First-principles data

* Li$_{2}$GeTeO$_{6}$ (No. 146), neutral Te$_{Li}$ defect (3-fold site), 40-atom cell, chemical potentials of the pure elements: DFT-r2SCAN (remark: doubtful: it includes the strain energy of another functional's geometry) E$_{form}$ 6.41 eV
* LaAu$_{2}$ (No. 74), neutral Vac$_{Au}$ defect, 24-atom simulation cell, La-rich chemical potentials: DFT-PBE E$_{form}$ -0.01 eV